With r2SCAN+rVV10, we obtain for the band of the Ru-O stretch of OH bonded to Ru (one mode per cell) at the reacting site after the step O-Ru(C5H5)* + H2O → O-Ru(OH)* + CpH (earlier: RuCp2 binds at O-H and loses Cp as CpH) on α-cristobalite SiO2(101) slab bearing 4.9 single silanols (≡Si-OH) per square nanometer of surface (cell area 1.6 nm²) (remark: not checked against measurements; the product may have lower forms; less sure, as it couples to atoms that were held) an out-of-plane IR intensity per cell of 33 km/mol.